Yttrium replacing aluminum paired with magnesium replacing aluminum in w-AlN (charge +1, spin 1, about C1 symmetry, nucleus: Mg with 4 N at 1.96 to 2.11 Å, part of the defect, 2.1 Å from the atom with the most spin) was studied in PBEsol on HSE06 geometries (remark: the isotropic part lacks core polarization), where its isotropic hyperfine constant a(²⁵Mg) equals 2.36 MHz and its anisotropic ²⁵Mg hyperfine coupling constant b (A∥ = a + 2b) equals -0.75 MHz.

Within DD-PBE0 on HSE06 geometries, magnesium replacing aluminum paired with gallium replacing aluminum in alpha-Al$_2$O$_3$ (charge +1, spin 1, about C1 symmetry, nucleus: Mg with 6 O at 1.94 to 2.34 Å, part of the defect, 2.34 Å from the atom with the most spin) (remark: the isotropic part lacks core polarization) is found to have an isotropic hyperfine constant a(²⁵Mg) of 1.09 MHz and an anisotropic ²⁵Mg hyperfine coupling constant b (A∥ = a + 2b) of -0.30 MHz.

Scandium replacing magnesium in Mg1 O1 [#225] (charge 0, spin 1/2, about D4h symmetry, nucleus: Mg with 6 O at 2.10 to 2.11 Å, 2.98 Å from the atom with the most spin, mean of 4 alike) was studied in HSE06 (remark: the isotropic part lacks core polarization), where its isotropic hyperfine constant a(²⁵Mg) equals 0.70 MHz and its anisotropic ²⁵Mg hyperfine coupling constant b (A∥ = a + 2b) equals -0.24 MHz.

Within PBEsol on HSE06 geometries, C on O's site next to Mg on Hf's site in HfZrO4 [Pc] (polar orthorhombic phase, Hf and Zr in alternate (001) planes, charge -1, spin 1/2, on the O site with 2 Hf and 1 Zr at a mean 2.11 Å, about C1 symmetry, nucleus: Mg with 6 O at 1.96 to 2.44 Å and 1 C at 2.33 Å, part of the defect, 2.33 Å from the atom with the most spin) (remark: the isotropic part lacks core polarization) is found to have an isotropic hyperfine constant a(²⁵Mg) of 1.47 MHz and an anisotropic ²⁵Mg hyperfine coupling constant b (A∥ = a + 2b) of -0.36 MHz.

Within DD-PBE0 on HSE06 geometries, magnesium replacing silicon paired with boron replacing silicon in 4H-SiC (4H polytype, charge -1, spin 1, on the quasi-cubic site of Si and the quasi-cubic site of Si, about C1 symmetry, nucleus: Mg with 4 C at 2.08 to 2.16 Å, part of the defect, 2.16 Å from the atom with the most spin) (remark: the ground state is unsure; the isotropic part lacks core polarization) is found to have an isotropic hyperfine constant a(²⁵Mg) of 2.85 MHz and an anisotropic ²⁵Mg hyperfine coupling constant b (A∥ = a + 2b) of 1.65 MHz.

Magnesium replacing gallium paired with calcium replacing gallium in wurtzite GaN (charge 0, spin 1, about C1 symmetry, nucleus: Mg with 4 N at 2.00 to 2.09 Å, part of the defect, 2.09 Å from the atom with the most spin) was studied in r2SCAN on HSE06 geometries (remark: the isotropic part lacks core polarization), where its isotropic hyperfine constant a(²⁵Mg) equals 2.00 MHz and its anisotropic ²⁵Mg hyperfine coupling constant b (A∥ = a + 2b) equals -0.18 MHz.

Within DD-PBE0 on HSE06 geometries, Mg on Ga's site next to Mg on Ga's site in β-Ga2O3 [C2/m] (charge 0, spin 1, on the Ga site with 4 O at a mean 1.84 Å and the Ga site with 6 O at a mean 2.00 Å, about C1 symmetry, nucleus: Mg with 6 O at 2.01 to 2.13 Å, part of the defect, 2.08 Å from the atom with the most spin) (remark: the isotropic part lacks core polarization) is found to have an isotropic hyperfine constant a(²⁵Mg) of 1.09 MHz and an anisotropic ²⁵Mg hyperfine coupling constant b (A∥ = a + 2b) of -0.14 MHz.